{"compound": "intermetallic LaCuIn3", "space_group": "No. 107", "method": "PET-OMAD-S (machine-learned potential)", "B0 [GPa]": 65}